First-principles data

We ran r2SCAN+U on KCoAsO₄ (R3̄, No. 148) and found that its bulk modulus K is 67 GPa.

We ran DFT (r2SCAN) on Ca₂RhPt₃Sn₄ (P4̄m2, No. 115) and found that its bulk modulus K is 100 GPa.

When Ca₂MgP₂ (Cmc2₁, No. 36) is calculated with DFT (r2SCAN), the bulk modulus K is 53 GPa.

When HfRh₂IrB (P4/mmm, No. 123) is calculated with DFT (r2SCAN), the bulk modulus K is 256 GPa.

When Sc2CoSi3 (Cm) is calculated with DFT (r2SCAN), the bulk modulus K is 120 GPa.

We ran DFT (r2SCAN) on ZnSbAsO₆ (P3̄1c, No. 163) and found that its bulk modulus K is 155 GPa.

When ZrTe4 (P4/mcc) is calculated with r2SCAN+rVV10, the bulk modulus K is 31 GPa.

We ran DFT (r2SCAN) on Zr₂GeSi (P2₁/m, No. 11) and found that its bulk modulus K is 141 GPa.

When Sc₃Ge₂ (P4/mbm, No. 127) is calculated with DFT (r2SCAN), the bulk modulus K is 92 GPa.

When MnNiSb₄ (P2/m, No. 10) is calculated with DFT (r2SCAN), the bulk modulus K is 66 GPa.

We ran r2SCAN+rVV10 on C₁₈H₂₂N₄O₆ (P1̄, No. 2) and found that its bulk modulus K is 15 GPa.

We ran DFT (r2SCAN) on SrAuInGa2 (Imm2) and found that its bulk modulus K is 64 GPa.

We ran DFT (r2SCAN) on Pr₃TaO₇ (Cmcm, No. 63) and found that its bulk modulus K is 137 GPa.

When Ti3V3Pt2 (Pmm2) is calculated with DFT (r2SCAN), the bulk modulus K is 186 GPa.

We ran DFT (r2SCAN) on MnCoNiIn (F4̄3m, No. 216) and found that its bulk modulus K is 145 GPa.

When Ba₂Sr₃LaTe₆ (C2/m, No. 12) is calculated with r2SCAN+rVV10, the bulk modulus K is 38 GPa.